Computed values

InSe, sheet / r2SCAN+D4 / electron affinity (EA): 4.2 eV
tetragonal Li1 O2 Sb1 (space group P4mm), freestanding sheet, 3L / rev-vdW-DF2 (remark: doubtful) / electron affinity (EA): 3.6 eV
rhombohedral ordered In$_{0.2}$Ga$_{0.8}$Sb(11-20) surface (space group R3m), film thickness 6.7 Å / DFT-PBE / electron affinity (EA): 4.4 eV
Bi2OSe2 (space group P4/nmm), (100) surface, 6.1 Å film / DFT-PBE / electron affinity (EA): 4.8 eV
Al2CS (space group R3m), (11-20) surface, 3.4 Å film / DFT-PBEsol / electron affinity (EA): 3.1 eV
Br1 N1 Zr1, freestanding sheet / WC / electron affinity (EA): 4.6 eV
zinc-blende AlP (space group F-43m), (110) surface, 11.6 Å film / DFT-PBEsol / electron affinity (EA): 4.6 eV
Al4Ga2Se3S3, sheet / RPBE / electron affinity (EA): 3.7 eV
Br2 I4 Sn1 Zn1, freestanding sheet / DFT-PBEsol / electron affinity (EA): 5.1 eV
rhombohedral Sb2 Sn1 Te4 (space group R-3m), freestanding sheet, 1 ML / r2SCAN+rVV10 / electron affinity (EA): 4.2 eV
monoclinic HfO2 (space group P21/c), (010) surface, 10.3 Å film / HSE06@PBE / electron affinity (EA): 1.5 eV [measured: HfO2 (phase not stated): electron affinity 2.7 eV]
trigonal Cd1 Hg1 S1 Te1(11-20) surface (space group P3m1), film thickness 8.7 Å / DFT-r2SCAN / electron affinity (EA): 4.3 eV